With HSE06 ΔSCF on r2SCAN geometries, we obtain for the C–La complex (C_{O}–La_{Al}) in sapphire (Al2O3) (charge 0, atom: C with 1 O at 1.71 Å, 3 Al at 1.90 to 1.98 Å and 1 La at 2.19 Å, part of the defect) (remark: such values missed their lab check) a C 1s core-level shift with respect to C_Al in the +1 charge state of -9.39 eV.